Simulation summary

Formula	Space group	Functional	Remark	Energy of mixing from InGaO3 and ScGaO3 in the C2/m structure [meV/atom]
ScInGa₂O₆	Cm	GGA-PBEsol	doubtful: it includes the strain energy of another functional's geometry	5.520